When a W atom (bonded to 6 F, and to O of the surface) of intact adsorbed WF6 on Ir(111), with a quarter layer of O in fcc hollows (2×2) (coverage 0.98 per nm²) is calculated with r2SCAN on r2SCAN+rVV10 geometries (remark: partly dissociated, with a bond stretched by over 18%; a bond of the surface opens), the ground-state QTAIM charge of W is 3.28 e, the Bader charge on W in the core-hole state, including the charge of the hole is 3.02 e and the change in adsorbate Bader electron population from the ground state to the core-hole state (overestimates electron transfer) is 0.95.

We ran transition-state theory on rev-vdW-DF2//r2SCAN+rVV10 on the reaction OH* + aniline → NHPh* + H2O on amorphous Ta2O5 with 4.7 OH per 100 Å² of surface (1.27 nm² cell, gas at 10 Pa) (remark: this method missed its lab check on sticking probabilities; one patch of a glass that a learned potential made; the slab has a lower form) and found that its log10 of the net rate per site in s⁻¹ at 150 °C, ignoring competing reactions is -2.0, its log10 of the net rate per site in s⁻¹ at 250 °C, ignoring competing reactions is -1.0, its log10 of the net rate per site in s⁻¹ at 350 °C, ignoring competing reactions is -1.0 and its log10 of the net rate per site in s⁻¹ at 450 °C, ignoring competing reactions is -1.0.

When the gas-phase reaction Sn(OiPr)4 + HF → SnF(OiPr)3 + iPrOH is calculated with ωB97M-V//PBE0-D3(BJ) (remark: not checked against measurements; the saddle lies below the separated products; the reactants first form a complex; the barrier from the reactants' complex may be much higher), the one-step enthalpic barrier at 298 K, measured from the isolated reactants is -30.6 kJ mol⁻¹, the one-step free-energy barrier at T = 298 K and p = 1 bar, measured from the isolated reactants is 10 kJ mol⁻¹, the one-step free-energy barrier at T = 500 K and p = 1 bar, measured from the isolated reactants is 38 kJ mol⁻¹ and the one-step free-energy barrier at T = 700 K and p = 1 bar, measured from the isolated reactants is 66 kJ mol⁻¹.

We ran rev-vdW-DF2 on a pseudomorphic Os overlayer on clean TiC(100) (remark: the same calculation in r2SCAN+rVV10 missed its lab check on wetting) and found that its wetting energy per atom for monolayer 1 (relative to unstrained bulk metal, negative if wetting is favorable) is 1.69 eV, its differential formation energy per atom of monolayer 2 (reference: unstrained bulk metal) is -0.15 eV, its differential formation energy per atom of monolayer 3 (reference: unstrained bulk metal) is 1.02 eV, its Δγ for the first monolayer, bulk-metal reference is 2.90 J/m2 and its energy released per atom on forming the first monolayer from free gas-phase atoms (positive if exothermic) is 7.02 eV.

When a nearest-neighbor C_{Si}–Va_{Si} pair in diamond cubic Si [Fd-3m, No. 227] (charge -2, C1 but nearly Cs symmetry, atom: the defect's C, with 3 Si as neighbours) is calculated with r2SCAN (remark: the ground state's spin is unsure), the largest eigenvalue of the on-site force-constant matrix (all other atoms held fixed) is 22.5 eV/Å², the on-site IFC (intermediate axis, other atoms fixed) is 22.2 eV/Å² and the minimum principal value of the onsite force-constant tensor Φii (all other atoms clamped) is 4.55 eV/Å².

When CCN(ads) on RhAl(110) with Al/Rh termination is calculated with RPBE//rev-vdW-DF2 (remark: the same calculation in rev-vdW-DF2 missed its lab check), the E_f [CH4(g)/NH3(g)/H2(g) reference] is 5.34 eV.

We ran r2SCAN on monoclinic (P21/c) ZrO2 with Al on 3.12% of the cation sites, Y on 3.12% of the cation sites and compensating vacancies on 1.56% of the O sites (stress-free, one quasi-random Zr30AlYO63 cell) (remark: not checked against measurements) and found that its orientationally averaged ε∞ is 4.77.

We ran CCSD(T)//PBE0-D3(BJ) on the gas-phase reaction [Zn(OEt)2]2 → 2 Zn(OEt)2 (remark: not checked against measurements) and found that its ΔH_diss(298 K) is 190.1 kJ mol⁻¹.

When the reaction O-H* + Ti(NMe2)4 → O-Ti(NMe2)3* + HNMe2 (Ti(NMe2)4 = tetrakis(dimethylamido)titanium) on amorphous SiO2 with 4.1 OH per nm² (1.45 nm² cell) is calculated with r2SCAN+rVV10 (remark: one patch of a glass that a learned potential made; the slab has a lower form), the Ti–O bond length of the newly formed bond in the product is 1.95 Å.

We ran B2GP-PLYP-D3(BJ)//ωB97X-D3(BJ) on the reaction CO(OH)2(g) + e⁻ → C(OH)2(g) + O⁻(g) (parent molecule: carbonic acid) (remark: not checked against measurements) and found that its thermodynamic energy threshold E_thr at 0 K is 5.32 eV.

When the (001) surface of ZrAl3 [I4/mmm] (outer planes as cut: Al/Zr/Al2/Zr at depths of 0.0/0.1/2.2/4.2 Å, axes: 4.0 × 4.0 × 17.3 Å) is calculated with RPBE//rev-vdW-DF2 (remark: not checked against measurements), the surface energy γ (at mid-range chemical potentials) is 1.6 J/m2.

We ran r2SCAN+rVV10 on Pca2₁ HfO2 with 18.8% Ga on cation sites, compensated by vacancies on 4.69% of O sites (stress-free, one quasi-random Hf26Ga6O61 cell) and found that its cell volume per cation is 32.68 Å3 and its mean polar displacement of the anions from their fluorite sites is 0.205 Å.

When As_{i} in CuAu-type GaInAs2 (an ordered alloy, in its lowest form at each charge) is calculated with r2SCAN (remark: not checked against measurements), the V_rel (q = +1, EF = VBM) is 32.2 Å3, the Ω_rel for q = +1 with EF at the conduction-band minimum is 47.6 Å3, the slope of defect formation energy vs. (001) biaxial tensile strain, charge state +1, Fermi level at VBM is -251 meV/%, the minimum strain derivative of the defect formation energy over orientations, uniaxial tension along [100] of the tetragonal cell, charge state +1, Fermi level at the VBM is -139 meV/% and the maximum strain derivative of the defect formation energy over orientations, uniaxial tension along [100] of the tetragonal cell, charge state +1, Fermi level at the VBM is -108 meV/%.

When the gas-phase dissociative electron attachment e⁻ + InMe(SH) → InMe + SH⁻ is calculated with PBE0-D3(BJ)//ωB97X-D3(BJ) (remark: not checked against measurements), the thermodynamic energy threshold E_thr at 0 K is -0.28 eV.

We ran PBEsol ΔSCF on HSE06 geometries on an O atom (bonded to 1 Si at 1.60 Å and 1 Hf at 1.95 Å with an angle of 130°; 0.8 Å into the amorphous SiO2 from the SiO2/HfO2 interface nearest the channel's lower face) in a stack of HfO2/nitrided-SiO2 gate stack on Si(001) (remark: atoms' shifts narrowly missed their lab check; one small model of the interface) and found that its O 1s core-electron binding-energy shift ΔEb against the interior average of the amorphous SiO2 on the top face of the channel is -0.79 eV, its O 1s initial-state shift with respect to the average binding energy in the interior of the amorphous SiO2 on top of the channel is -0.40 eV and its O 1s final-state shift vs. the mean peak position inside the a-SiO2 on the channel's top face is -0.39 eV.

When the reaction Zr(TMEDA)* + 4 F* → Zr vacancy + ZrF4(TMEDA)(g) (TMEDA = tetramethylethylenediamine) at a top Zr atom (originally bonded to already come out onto the surface, 6.4 Å from its site, and has 6 F) on fluorinated monoclinic ZrO2(-111), with 18.0 F per nm² (in a rebuilt form of the surface, 1.33 nm² cell) is calculated with rev-vdW-DF2//r2SCAN+rVV10 (remark: not checked against measurements; the surface has many rebuilt forms, and lower ones may exist; the surface is metastable, as it has a lower form), the desorption energy of the etching product is 2.42 eV.

We ran optB88-vdW//rev-vdW-DF2 on the reaction Ni(cyclo[CCHCHCHCH])(CH2CHCH2)* → Ni(CH2CHCH2)* + cyclo[CCHCHCHCH]* on Si-terminated NiSi2(111) (remark: the same calculation in rev-vdW-DF2 missed its lab check; the barrier may be far too high, as the path may not begin at the reactant's lowest pose) and found that its forward activation barrier from the adsorbed reactant is 0.48 eV.

When the reaction Si-Si + H2 → Si-H + H-Si of one molecule with one Si-Si bond in amorphous hydrogenated silicon carbide (a-SiC:H) containing 42 at.% hydrogen (Si40C44H60 model) (at one 2.41 Å bond picked as typical, with the attacked Si bonded to 3 C and 1 Si, and the leaving Si to 3 C and 1 Si at angles of 100°, 104° and 118° to the bond) is calculated with r2SCAN+rVV10 (remark: the glass is a bond-switching model; the molecule is no longer intact at the start), the theoretical Eg (supercell, Γ, pre-reaction complex) is 3.10 eV.

We ran optB88-vdW//r2SCAN+rVV10 on the reaction Hf(NEtMe)4 → C12H31HfN4* + H* (by C-H scission, on the surface's metal atoms; Hf(NEtMe)4 = tetrakis(ethylmethylamido)hafnium) on bare TiN(100) (1.16 nm² cell) (remark: not checked against measurements) and found that its reaction energy with the products still adsorbed, referenced to the separated reactants is -2.13 eV.

When the first transition state in the aqueous oxidation of the Ge-Si bond of Ge(SiH3)(OH)2-SiH3 (a cluster model of SiGe) by H2O2 with HF (3 further explicit waters, etchant at 1 mol/L, its parts already together, multistep oxidation; at this point: Ge-F forms and 2 H transfers) is calculated with ωB97M-V/SMD//B3LYP-D4, the Wiberg index of the scissile Ge–Si bond to the leaving group is 0.94, the q_IAO(central Ge) is 0.85 e, the IAO partial charge of the leaving silicon atom is 0.42 e and the WBI(Ge–F, forming) is 0.17.

We ran ωB97M-V//ωB97X-D3(BJ) on the gas-phase dissociative ionization e⁻ + Fe(CO)4(SMe2) → Fe(CO)4⁺ + Me2S + 2 e⁻ (remark: not checked against measurements; far from the other functionals; the double hybrid and the other functionals disagree; a ground state's spin is unsure) and found that its thermodynamic energy threshold E_thr at 0 K is 8.01 eV.

When the gas-phase reaction TaF4(OiPr) → TaF3(OiPr) + F is calculated with a collision-limit estimate on CCSD(T)//PBE0-D3(BJ) (remark: not checked against measurements), the maximum possible log10 k∞ at 200 °C, k∞ in s⁻¹ is -47.9, the maximum possible log10 k∞ at 300 °C, k∞ in s⁻¹ is -36.5 and the maximum possible log10 k∞ at 400 °C, k∞ in s⁻¹ is -28.5.

We ran scalar-relativistic CCSD(T) on an isolated pair of neutral Co and La atoms (lowest electronic state found, head-on collision, by centre-of-mass energy) (remark: not checked against measurements) and found that its distance of closest approach at 100 eV is 1.058 Å, its distance of closest approach at 300 eV is 0.854 Å, its distance of closest approach at 1000 eV is 0.629 Å and its distance of closest approach at 3000 eV is 0.4522 Å.

When SiGe (F-43m) with Tl on 1.56% of the Ge sites (3.7×10²⁰ cm⁻³) (ordered alloy, periodic array of neutral dopants, at the undoped r2SCAN lattice, no spin-orbit coupling) is calculated with LAK on r2SCAN geometries (remark: not checked against measurements), the number of delocalised holes introduced per dopant is 1.

When a C atom (in C2H6Ga; bonded to 3 H and Ga; one of 2 alike) of reacted GaMe3 (split into C2H6Ga (on Ge) and CH3 (on Ge)) on bare Ge(100), with buckled dimers (p(2×2)) (coverage 0.78 per nm²) is calculated with PBEsol ΔSCF on r2SCAN+rVV10 geometries (remark: not checked against measurements; other products may be lower), the chemical shift ΔEb of the C 1s core level relative to C with 3 H and one Ga as bonded neighbours in an isolated Ga(CH3)3 molecule is -1.00 eV.

When an As dangling bond (backed by one As, one Ga and one In) with added OH near the interface of Al2O3 on As-terminated In0.5Ga0.5As(001) (0.9 Å into the In0.5Ga0.5As from interface 1, the upper As-terminated (001) face of In0.5Ga0.5As against Al2O3) is calculated with HISS (remark: one site in one model; the site was built around H, so may be tight; a lower structure may be missing; the passivant doesn't stay bonded at the defect; the defect moves or rebonds away from this site; not checked against measurements), the binding energy (positive if bound) relative to a free OH radical, charge -1 before and after is 3.91 eV, the binding energy (positive if bound) relative to a free OH radical (Fermi level at mid-gap of In0.5Ga0.5As) is 3.91 eV and the binding energy (positive if bound) relative to a free OH radical (Fermi level at the CBM of In0.5Ga0.5As) is 4.07 eV.

When CH2C(O)O* → CH2* + CO2* on Cu(111) is calculated with harmonic transition-state theory on rev-vdW-DF2 (remark: this method missed its lab check on barriers), the log₁₀ of the forward rate constant kf (s⁻¹) at 200 °C is 3.4, the log₁₀ of the forward rate constant kf (s⁻¹) at 300 °C is 5.3, the log₁₀ of the forward rate constant kf (s⁻¹) at 400 °C is 6.7 and the log10 of the reverse rate coefficient in s⁻¹ per surface site at 300 °C, for unit coverages of the reacting species is 6.4.

We ran r2SCAN on heavily doped InP (F-43m) with 3.12% substitution of P by C ([C] = 6.1×10²⁰ cm⁻³) (periodic array of neutral dopants, at the undoped r2SCAN+rVV10 lattice) (remark: not checked against measurements) and found that its change in the Fermi level's distance below the VBM on including SOC (rigid bands of the undoped host holding as many holes) is 0.028 eV.

We ran r2SCAN on a Zn atom (bonded to 5 O; 2.50 Å from the defect) at interstitial H (charge -1; as a hydroxyl; nearest metals Zn at 2.3 Å, Zn at 2.5 Å, In at 2.7 Å, In at 2.9 Å and In at 2.9 Å) in amorphous In-Zn-O with In:Zn = 2:1 (remark: such values missed their lab check; a learned potential made the glass; it may ionize in a larger cell; metals trap two of the electrons, and in HSE06 such forms are almost never as stable as charge +1; includes a lasting rearrangement of the glass) and found that its zinc-67 quadrupolar coupling C_Q is 15.4 MHz and its EFG asymmetry parameter η is 0.43.

When a Ga atom (bonded to 4 O at 1.85 to 1.87 Å) in amorphous mixed oxide of indium, gallium and zinc in the atomic proportions 1:1:2 (defect-free, quenched sample 3) is calculated with r2SCAN with semicore states (remark: such values missed their lab check; a learned potential made the glass), the ⁷¹Ga QCC (C_Q) is -7.9 MHz.

When an anatase TiO2 supercell of 8 formula units with 4 In and 4 Ta substituting for Ti (lowest arrangement found, stress-free, space group P2/c) is calculated with r2SCAN+rVV10 (remark: not checked against measurements), the average bond length dav of In is 2.145 Å, the effective number of nearest neighbors around In is 6, the average bond length dav of Ta is 1.981 Å and the effective number of nearest neighbors around Ta is 5.8.

When Ge-alloyed polar Pca2₁ ZrO2 with Ge on 6.25% of cation sites ((001) film at -1% biaxial strain, one quasi-random Zr30Ge2O64 cell, single domain, axis 1 the long one and 3 along the polarization as counted from fluorite) is calculated with r2SCAN (remark: not checked against measurements), the piezoelectric stress coefficient e33 is -1.47 C/m², the piezoelectric stress coefficient e31 is -2.13 C/m², the piezoelectric stress coefficient e32 is -2.17 C/m², the piezoelectric stress coefficient e15 is -0.33 C/m² and the piezoelectric stress coefficient e24 is 0.97 C/m².